Within r2SCAN+rVV10, beryllium- and tungsten-doped TiO₂ anatase (1 Be and 1 W in place of titanium in 8 formula units) (lowest arrangement found, stress-free, space group P1) (remark: not checked against measurements) is found to have a CN_eff(Be) of 3, a maximum displacement d_max of Be from its ideal site of 0.87 angstrom, an average bond length at the W sites of 1.901 angstrom, a min. W bond length of 1.819 angstrom, a CN_eff(W) of 5.7 and a maximum displacement d_max of W from its ideal site of 0.07 angstrom.
Be-doped monoclinic ZrO₂ (P21/c) with Be on 3.12% of cation sites and charge-compensating vacancies on 1.56% of O sites (clamped to the polar phase's (001) plane at -2% biaxial strain, in its own lowest orientation, one quasi-random Zr31BeO63 cell) was studied in r2SCAN+rVV10, where its CN_eff(Be) equals 3.0, its d_mean(Be), bond length equals 1.563 angstrom, its CN_eff(Zr) equals 6.6, its d_mean(Zr), bond length equals 2.123 angstrom, its CN_eff(O) equals 3.2 and its d_mean(O), bond length equals 2.094 angstrom.
Be-doped rock-salt MgO (5 Be replacing Mg in 16 formula units) (lowest arrangement found, stress-free, space group P1) was studied in r2SCAN+rVV10 (remark: not checked against measurements; the rock-salt cell is probably only metastable), where its CN_eff(Be) equals 3, its maximum displacement d_max of Be from its ideal site equals 1.12 angstrom and its maximum displacement d_max of O from its ideal site equals 0.27 angstrom.
Within r2SCAN+rVV10, polar orthorhombic (Pca21) Hf0.5Zr0.5O2 with Be on 3.12% of the cation sites and compensating vacancies on 1.56% of the O sites ((001) film at +2% biaxial strain, one quasi-random Zr16Hf15BeO63 cell) is found to have a CN_eff(Be) of 3.0, a d_mean(Be), bond length of 1.570 angstrom, a CN_eff(Hf) of 6.5, a d_mean(Hf), bond length of 2.138 angstrom, a CN_eff(Zr) of 6.5 and a d_mean(Zr), bond length of 2.152 angstrom.
Within r2SCAN+rVV10, the polar Pca2₁ phase of Hf₀.₅Zr₀.₅O₂ with 3.12 cat.% Be and compensating vacancies on 1.56% of O sites (stress-free, one quasi-random Zr16Hf15BeO63 cell) is found to have a CN_eff(Be) of 3.0, a d_mean(Be), bond length of 1.564 angstrom, a CN_eff(Hf) of 6.7, a d_mean(Hf), bond length of 2.127 angstrom, a CN_eff(Zr) of 6.6 and a d_mean(Zr), bond length of 2.142 angstrom.
tetragonal (P42/nmc) ZrO2 with Be on 3.12% of the cation sites and compensating vacancies on 1.56% of the O sites (stress-free, one quasi-random Zr31BeO63 cell) was studied in r2SCAN+rVV10, where its CN_eff(Be) equals 3.9, its d_mean(Be), bond length equals 1.681 angstrom, its CN_eff(Zr) equals 6.6, its d_mean(Zr), bond length equals 2.148 angstrom, its CN_eff(O) equals 3.2 and its d_mean(O), bond length equals 2.124 angstrom.
Within r2SCAN+rVV10, antipolar orthorhombic (Pbca) HfO2 with Be on 3.12% of the cation sites and compensating vacancies on 1.56% of the O sites (stress-free, one quasi-random Hf31BeO63 cell) is found to have a CN_eff(Be) of 3.0, a d_mean(Be), bond length of 1.575 angstrom, a CN_eff(Hf) of 6.7, a d_mean(Hf), bond length of 2.129 angstrom, a CN_eff(O) of 3.3 and a d_mean(O), bond length of 2.103 angstrom.
Within r2SCAN+rVV10, anatase TiO₂ with beryllium replacing 1 of the titanium atoms and 1 beryllium interstitial in every 8 formula units (lowest arrangement found, stress-free, space group P1) (remark: not checked against measurements) is found to have a CN_eff(Be) of 3 and a maximum displacement d_max of O from its ideal site of 0.56 angstrom.